DFT results

According to r²SCAN on r²SCAN+rVV10 geometries, an m-ZrO<sub>2</sub> (-111) slab in vacuum (P21/c, 6 cation layers) (no surface passivation, La incorporated mid-film on Zr sites, 2 per 44 Å² cell along with 1 oxygen vacancy) (remark: not checked against measurements) has a solution energy (hexagonal La<sub>2</sub>O<sub>3</sub> consumed, monoclinic ZrO<sub>2</sub> formed) of 0.933 eV per La and an unsigned change in vacuum-level step relative to the undoped film of 0.34 eV. At the LAK on r²SCAN geometries level, an O atom (bonded to 1 In and 2 Ga; to 2 In and 2 Ga without the defect; 2.54 Å from the defect) at an O vacancy (charge +2; the missing O was bonded to 1 In and 3 Ga; nearest metals In at 2.0 Å, Ga at 2.3 Å, Ga at 2.5 Å, Ga at 2.6 Å and Ga at 2.9 Å) in amorphous In-Ga oxide (In:Ga = 1:1) (remark: such values missed their lab check; a learned potential made the glass) shows an electric quadrupole coupling constant C_Q of the O-17 nucleus of -3.63 MHz. At the transition-state theory on r²SCAN+rVV10 level, the reaction HfCp(NMe2)3 → C11H22HfN3* + H* (by C-H scission; HfCp(NMe2)3 = (cyclopentadienyl)tris(dimethylamido)hafnium) at a full inhibitor layer of benzenethiol (bound by PhSH → C6H5S* + ½ H2; 5.4 per nm²), less one molecule per cell, on bare Cu(111) (1.48 nm² cell, gas at 10 Pa) (remark: not checked against measurements; a higher saddle may lie on the way; a surface atom is drawn up, over an unknown barrier; an unconfirmed saddle; with estimated vibrations) shows a k<sub>B</sub> T² d ln k/dT for the reaction from the adsorbed state at 250 °C of 2.88 eV, a log10(ν / s⁻¹) of the reaction out of the adsorbed state at 250 °C of 12.7, a common logarithm of the forward reaction rate coefficient (per second, from the adsorbed state) at 250 °C of -15.0 and a lg of the reactive collision probability at the surface at 250 °C of -28.6. At the r²SCAN on r²SCAN+rVV10 geometries level, a C atom (in C2H2; bonded to H and C, and to O of the surface) of reacted C2H2 (turned into C2H3O (with OH from the slab, on Al)) on non-crystalline Al<sub>2</sub>O<sub>3</sub> carrying 7.2 OH per nm² of surface (θ = 0.90 nm⁻²) (remark: one small patch, and a learned potential made the glass; the surface is metastable, as it has a lower form; other products may be lower) shows a Bader charge on C in the ground state of 0.20 e, a Bader charge on C in the core-hole state, including the charge of the hole of -0.60 e and an increase in the adsorbate's Bader electron population with the core hole (an overestimate of the charge transfer) of 0.66. At the RPBE level, CaPd<sub>2</sub>P<sub>2</sub> (space group I4/mmm) (remark: not checked against measurements) shows an A<sub>FS</sub> (sum of spin-up and spin-down) of 22.6 Å⁻², a ⟨v<sub>F</sub>⟩ of 6.51 ×10⁵ m/s and an electronic density of states at the Fermi energy, N(E<sub>F</sub>) of 0.381 states/(eV atom). According to rev-vdW-DF2//r²SCAN+rVV10, the reaction O-H* + HfCl4 → O-HfCl3* + HCl on w-CoO(0001) with a bridging OH density of 5.7 × 10¹⁴ cm⁻² (Co native oxide model) (lateral cell area: 1.40 nm²) (remark: r2SCAN+rVV10 missed its lab check on barriers; includes a rearrangement of the surface; other bonds change too; the products lie above the transition state; the saddle covers only an earlier part of the step; the saddle covers only part of the step; this method nearly closes the oxide's gap) has an activation energy from the adsorbed state of 0.62 eV. According to ωB97M-V//ωB97X-D3(BJ), the gas-phase protolysis Ir(EtCp)(cod) + HCOOH → Ir(HCOO)(cod) + EtCpH (EtCpH: 1-ethylcyclopentadiene, cod: 1,5-cyclooctadiene) (remark: this method missed its lab check on activation energies) has an enthalpy of activation at 298 K (singlet pathway, from separated reactants) of 110.6 kJ mol⁻¹. According to r2SCAN, an O atom (bonded to 3 In and 1 Zn; 3.08 Å from the defect) at an O vacancy (charge 0; the missing O was bonded to 2 In and 3 Zn; nearest metals Zn at 2.0 Å, In at 2.0 Å, Zn at 2.1 Å, In at 2.2 Å and Zn at 2.5 Å) in amorphous In-Zn oxide (In:Zn = 1:2) (remark: such values missed their lab check; a learned potential made the glass; it may ionize in a larger cell; the sign means little, as η is near 1) has an electric quadrupole coupling constant C_Q of the O-17 nucleus of 2.94 MHz and an electric-field-gradient (EFG) asymmetry η of 1. At the ωB97X-D3(BJ) level, the gas-phase transition state en route from MoOF<sub>4</sub> and N<sub>2</sub>H<sub>4</sub> to the addition product Mo(NH<sub>2</sub>NH)(OH)F<sub>4</sub> (singlet reaction channel) shows an imaginary frequency magnitude of 1602 1/cm and a Hirshfeld group charge Q of the atoms originating from the first reactant of -0.37 e. At the r²SCAN+rVV10 level, Pca2₁ HfO<sub>2</sub> with 6.25% Ce on the cation sites ((001) film, -3% biaxial strain, one Hf<sub>30</sub>Ce<sub>2</sub>O<sub>64</sub> SQS) shows an effective coordination number of cerium of 6.6, an average length of bonds to Ce of 2.234 Å, an effective coordination number of hafnium of 6.8, an average length of bonds to Hf of 2.110 Å, an effective coordination number of oxygen of 3.4 and an average length of bonds to O of 2.113 Å. According to PBE0-D3(BJ)//ωB97X-D3(BJ), gaseous BH2(NMe2) (name: (dimethylamino)borane) has an IE_v of 9.50 eV. According to r²SCAN+rVV10 + harmonic transition-state theory on rescaled r²SCAN geometries and vibrations, interstitial H diffusion in zirconium (space group P6<sub>3</sub>/mmc) (tunneling neglected, along the fastest diffusion direction, almost isotropic) (remark: the same calculation in r2SCAN missed its lab check on activation energies) has a log₁₀[D(100 °C)/(m² s⁻¹)] of -12.7, a log₁₀[D(400 °C)/(m² s⁻¹)] of -9.8, a log₁₀[D(800 °C)/(m² s⁻¹)] of -8.4, an activation energy for diffusion from the Arrhenius slope at 400 °C of 0.49 eV and a log₁₀ of the diffusivity prefactor in m²/s at 400 °C of -6.1. At the RPBE//rev-vdW-DF2 level, a zirconium disilicide(021) slab (space group Cmcm) (outer planes as cut: Si/Zr/Zr/Si at depths of 0.0/0.7/0.9/1.6 Å, axes: 3.7 × 14.8 × 3.7 Å) (remark: not checked against measurements) shows a surface energy (at mid-range chemical potentials) of 1.65 J/m^2. According to rev-vdW-DF2, the loss of one H atom from adsorbed SiHCl<sub>3</sub> to the W(110) surface, leaving SiCl<sub>3</sub>* and H* (remark: it probably has a faster way to split; the saddle is mainly another motion than the bond's breaking) has a TS Si···H distance (bond cleavage) of 1.48 Å, a transition-state imaginary-mode wavenumber with immobile slab atoms, sign dropped of 29 1/cm, a net charge on the adsorbate at the saddle point (Bader partitioning) of -0.08 e and a ZPE correction to the forward barrier of 0.00 eV. According to rev-vdW-DF2//r²SCAN+rVV10, AlMe3 adsorbed on hydroxylated β-Ga2O3(010), with 5.8 terminal OH and 5.8 bridging OH per nm² (coverage 0.73 per nm², reacted: split into AlC2H6 (on O) and CH3 (on Ga), 1 Al-C bond opened) (remark: not checked against measurements; counts from the monomer, though the vapour can be largely dimers; other products may be lower) has a reactive adsorption energy E<sub>ads</sub> vs. gas-phase adsorbate (more negative = stronger binding) of -2.27 eV. According to r²SCAN+rVV10 with spin–orbit coupling, O adatom on a freestanding 1T-phase PtS<sub>2</sub> monolayer (remark: such values missed their lab check) has a (1+/0) CTL above the VBM of -0.35 eV, a (1+/0) CTL below the CBM of 2.37 eV, a CTL (+1/0) w.r.t. vacuum of -6.95 eV, a (0/1−) CTL above the VBM of 2.35 eV, a (0/1−) CTL below the CBM of -0.33 eV and a CTL (0/-1) w.r.t. vacuum of -4.25 eV. At the PBEsol level, the (40-41) twin boundary of WC-structured TaN (remark: not checked against measurements; a lower structure may exist) shows a separation work of 3.73 J/m^2. According to PW6B95-D3(BJ)//ωB97X-D3(BJ), the gas-phase proton-transfer reaction SiH<sub>2</sub>Cl<sub>2</sub> + HCl → SiHCl<sub>3</sub> + H<sub>2</sub> (remark: the same calculation in ωB97M-V missed its lab check on activation energies) has an enthalpy of activation at 298 K (singlet pathway, from separated reactants) of 145.1 kJ mol⁻¹. At the r²SCAN on r²SCAN+rVV10 geometries level, a vacuum-separated ZrO<sub>2</sub> (110) slab containing 6 cation planes and constructed from the tetragonal structure (space group P42/nmc) (top and bottom surfaces each with 1 O swapped for as many NH per 26 Å², Miller indices of the 3.6 × 3.6 × 5.2 Å cell) (remark: not checked against measurements; it may have no barrier to the lower form; sensitive to the arrangement of H; only metastable) shows a magnitude of the vacuum-level step across the film of 0.01 eV. According to PBEsol, an ordered alloy formed by replacing 1 out of every 8 Ga atoms with B in gallium monoarsenide (space group F-43m) (F-43m Ga<sub>7</sub>BAs<sub>8</sub> cell, zero net charge, [111] tensile loading, transverse and shear stresses relaxed) has a true stress at 10.6% tensile strain of 10.4 GPa, a true stress at 11.2% tensile strain of 9.93 GPa and a true stress at 12.5% tensile strain of 10.0 GPa. According to r²SCAN+rVV10, one CO2 molecule in amorphous SiO<sub>2</sub> with one OH group per six Si atoms (Si<sub>36</sub>O<sub>75</sub>H<sub>6</sub> model) (static geometry at the minimum-energy site of one simulation cell, centre 3.02 Å from the closest atom of the guest-free glass, closest contact O···O = 2.99 Å) (remark: the glass is a bond-switching model) has an atoms-in-molecules (AIM) net molecular charge of -0.02 e, a longest intramolecular bond length of 1.169 Å, a greatest distance moved by any atom of the glass of 0.07 Å and a strain energy E<sub>strain</sub> of the host glass of 0.02 eV. At the HSE06 level, zirconium thallium carbide MAX phase (r²SCAN geometry) shows a ⟨v<sub>F</sub>⟩ of 7.79 ×10⁵ m/s. At the r²SCAN+rVV10 level, an isolated slab with 6 metal-atom layers built from bulk ferroelectric Pca21 HfO<sub>2</sub> in the (011) orientation (polar axis [001], adsorbed species: OH⁻ (positive face) and H⁺ (negative face), 1 each per 37 Å²) (remark: not checked against measurements) shows a bond length averaged over cation layer 1 counting inward from the face toward which the polarization points of 2.075 Å, a bond length averaged over cation layer 2 counting inward from the face toward which the polarization points of 2.126 Å, a bond length averaged over cation layer 3 counting inward from the face toward which the polarization points of 2.133 Å, a bond length averaged over cation layer 4 counting inward from the face toward which the polarization points of 2.130 Å, a bond length averaged over cation layer 5 counting inward from the face toward which the polarization points of 2.139 Å and a bond length averaged over cation layer 6 counting inward from the face toward which the polarization points of 2.079 Å. According to harmonic transition-state theory on r²SCAN+rVV10//rev-vdW-DF2, the reaction TiBr* + H* → Ti* + HBr* on N/Ti-terminated TiN(100) (remark: the same calculation in rev-vdW-DF2 missed its lab check on barriers; freeing the products takes more than this barrier; no saddle, and the path may rise further; a reactant or product has no intact minimum) has a 200 °C forward rate constant per site at unit coverages, log10(k/s⁻¹) of -15.5, a 300 °C forward rate constant per site at unit coverages, log10(k/s⁻¹) of -10.6 and a 400 °C forward rate constant per site at unit coverages, log10(k/s⁻¹) of -7.2.